DFT results

Calculations on the reaction BH* → B* + H* (decomposition of an adsorbed fragment; the group's H moves to a surface Si atom that is bonded to its site) bridging neighbouring atoms of two dimers in one row (Si and Si) on otherwise clean Si(001)-2×1 (2.36 nm² cell) with r2SCAN+rVV10 (remark: a state with two lone dangling bonds may have a lower, spin-polarized form; its electronic state is in doubt; the surface rearranged as it relaxed) yield a change in the calculated reaction energy on including ZPE of -0.03 eV.

With RPBE, we obtain for a Si-centred dangling bond with O₂Si back-bonds near the interface of SiO2 on Si(001), model #2 (0.9 Å into the amorphous SiO2 from interface 1, total charge 0, reaction: Si• + HF → Si-F + H) (remark: one path at one site in one model; a route with other bond changes is lower; the released atom ends up bonded, not free; an end point may not be fully relaxed; more than one step, with one saddle converged; not checked against measurements) an activation energy of the forward reaction of 0.85 eV.